Simulation summary

rev-vdW-DF2 predicts that SiH2I2 adsorbed on Si-terminated CoSi2(111) precovered with 1.3 iPr-amd per nm² (1.49 nm² cell, iPr-amd: N,N'-diisopropylacetamidinate) has a net Bader charge of the adsorbate of -0.05 e, a work-function difference between the surface with and without the adsorbate of 0.29 eV and a largest harmonic frequency of the adsorbed species of 2164 cm⁻¹. r2SCAN+rVV10 predicts that GaMe3 adsorbed on GaN(0001), with H on three in four of the top Ga atoms (non-dissociative adsorption, θ = 0.95 nm⁻²) (remark: the slab has an unscreened polarization field; at best metastable, as a reacted form is lower in r2SCAN+rVV10; a bond of the surface opens) has a net Bader charge of the adsorbate of 0.09 e and a vacuum energy level shift on adsorption of -0.99 eV. rev-vdW-DF2 predicts that CCHCHCCCHCHC adsorbed on Ir(100) has a net Bader charge of the adsorbate of -0.98 e, a Δφ on adsorption at 1.19 nm² per adsorbate of -1.06 eV and a largest harmonic frequency of the adsorbed species of 3077 cm⁻¹. rev-vdW-DF2 gives CHOH adsorbed on Rh(211) with an Cl precoverage of 5.6 nm⁻² (in-plane cell area 1.07 nm²) a net Bader charge of the adsorbate of 0.01 e, a work-function difference between the surface with and without the adsorbate of -0.11 eV and a largest harmonic frequency of the adsorbed species of 3302 cm⁻¹. rev-vdW-DF2 gives C2H5* on Ru(0001) bearing 3.1 pre-adsorbed N,N′-dimethylacetamidinate (Me-amd) ligands per nm² (1.59 nm² cell, Me-amd: N,N'-dimethylacetamidinate) a net Bader charge of the adsorbate of -0.31 e, a work-function difference between the surface with and without the adsorbate of 0.08 eV and a largest harmonic frequency of the adsorbed species of 3014 cm⁻¹. rev-vdW-DF2 predicts that atomic H adsorbed on Si-terminated MnP-type RhSi(011) (axes b < a < c) precovered with 15.2 Si per nm² (in-plane cell area 1.58 nm²) has a net Bader charge of the adsorbate of -0.62 e, a work-function difference between the surface with and without the adsorbate of 0.01 eV and a largest harmonic frequency of the adsorbed species of 2033 cm⁻¹. rev-vdW-DF2 predicts that Ru(Me-amd)(CO) adsorbed on Al/Ru-terminated RuAl(110) (Me-amd: N,N'-dimethylacetamidinate) has a net Bader charge of the adsorbate of -1.61 e, a Δφ on adsorption at 1.01 nm² per adsorbate of -1.05 eV and a largest harmonic frequency of the adsorbed species of 3041 cm⁻¹. rev-vdW-DF2 predicts that Cl/WSi2(112) (tetragonal, Si termination, F precoverage 12.1 nm⁻²) (in-plane cell area 1.24 nm²) (remark: the surface itself rearranges; the layer rearranges into a higher form than its reference, and a lower one may exist; the layer has a lower arrangement that the search missed; the search may have missed a lower arrangement of the layer; may include a further rebuilding of the surface) has a net Bader charge of the adsorbate of -0.68 e, a work-function difference between the surface with and without the adsorbate of -0.10 eV and a largest harmonic frequency of the adsorbed species of 347 cm⁻¹. rev-vdW-DF2 gives a SiH3CH3 adsorbate on Si-terminated NbSi2(10-12) bearing 16.9 Nb atoms nm⁻² (in-plane cell area 1.53 nm²) (remark: an adsorbed state may be short-lived; it may split as it lands; the layer has a lower arrangement that the search missed; the layer is metastable) a net Bader charge of the adsorbate of -0.89 e, a work-function difference between the surface with and without the adsorbate of -0.09 eV and a largest harmonic frequency of the adsorbed species of 3032 cm⁻¹. r2SCAN+rVV10 predicts that ClF3 adsorbed on chlorinated monoclinic HfO2(-111), with 2.3 terminal Cl and 6.9 bridging Cl per nm² (coverage 0.76 per nm², intact) (remark: partly dissociated, with a bond stretched by over 18%; at best metastable, as a reacted form is lower in r2SCAN+rVV10) has a net Bader charge of the adsorbate of -0.27 e and a vacuum energy level shift on adsorption of -0.17 eV. rev-vdW-DF2 predicts that a SiCl3 adsorbate on Si-terminated Mo3Si(110) bearing 8.9 C atoms nm⁻² (in-plane cell area 1.35 nm²) (remark: the surface itself rearranges; an adsorbed state may be short-lived; may include a further rebuilding of the surface) has a net Bader charge of the adsorbate of -0.25 e, a work-function difference between the surface with and without the adsorbate of 0.27 eV and a largest harmonic frequency of the adsorbed species of 544 cm⁻¹. r2SCAN+rVV10 gives Ru(EtCp)2 adsorbed on bare anatase TiO2(101) (non-dissociative adsorption, θ = 0.52 nm⁻²) (remark: the gap nearly closes, so it's sensitive to the cell and method) a net Bader charge of the adsorbate of 0.05 e and a vacuum energy level shift on adsorption of -0.28 eV.